First-principles data

crystal & symmetry & system & measured & functional & IP [eV] \\
\hline
(1 0 0) silver zinc phosphate surface & I-4, No. 82 & 12.8 Å film & - & r2SCAN+rVV10 & 7.2 \\
Zr3S5Te & P31m, No. 157 & atomically thin sheet, 1 layer & - & MGGAC & 6.6 \\
(1 1 0) BaSrZnP2 surface & Cmc21, No. 36 & 8.2 Å film & - & BLYP & 1.9 \\
In2Al3P3Sb2 & R3m & (11-20) surface, 4.2 Å film & - & DFT-LDA & 5.6 \\
MnAs2F12 & P-1, No. 2 & atomically thin sheet, 1 layer & - & r²SCAN & 8.6 \\
(0 0 1) gallium antimonide surface & P42/mnm, No. 136 & 4.3 Å film & GaSb (F-43m): ionisation energy 4.76 eV & vdW-DF2 & 5.4 \\
SiSn & P4322 & (001) surface, 4.5 Å film, hydrogen-capped & - & vdW-DF-cx & 5.5 \\
MgTeMoO6 & P21212, No. 18 & atomically thin sheet, 1 layer & - & r2SCAN+rVV10 & 8.2 \\
(0 1 0) ordered Mg0.5Zn0.5S surface & Pnma, No. 62 & 5.5 Å film & - & r²SCAN & 5.8 \\
NbS2Br2 & C2/m, No. 12 & atomically thin sheet, 2 layers & - & rVV10 & 5.7 \\
YGaN2 & P3m1 & (11-20) surface, 7.0 Å film & - & GGA-PBEsol & 3.7 \\
CsAgS3 & C2/c & (001) surface, 10.3 Å film & - & HSE & 5.2 \\
(1 0 0) ordered InP0.8Sb0.2 surface & Imm2, No. 44 & 8.5 Å film & - & DFT-LDA & 5.2 \\
(11-20) SrCaNCl surface & R3m, No. 160 & 11.2 Å film & - & GGA-PBEsol & 2.7 \\
Cs2HgSnTe4 & I-42m & (100) surface, 13.5 Å film & - & DFT-LDA & 5.2 \\
BiIn2GaS6 & P21/m & (010) surface, 5.7 Å film & - & GGA-PBEsol & 5.9 \\
AgBSe2 & P-1, No. 2 & atomically thin sheet, 2 layers & - & PBEsol+D3(BJ) & 5.5 \\
(0 1 0) Ag2SiTe3 surface & P21/c, No. 14 & 7.3 Å film & - & WC & 5.0 \\
AgTl3Te2 & P21/c & (100) surface, 9.9 Å film & - & r²SCAN & 4.6 \\
(10-10) Al3PAs2 surface & P63mc, No. 186 & 10.3 Å film & - & mBEEF & 5.8 \\
(0 1 0) MgAgInSe3 surface & Cm, No. 8 & 4.2 Å film & - & GGA-PBEsol & 5.7 \\
Tl5BiSe4 & C2/m & (010) surface, 8.6 Å film & - & HSE & 4.9 \\
(1 1 0) NH4At surface & P-43m, No. 215 & 6.2 Å film & - & r²SCAN & 5.2 \\
(1 0 0) NaCd2InS4 surface & I-42m, No. 121 & 15.1 Å film & - & MS1 & 6.0 \\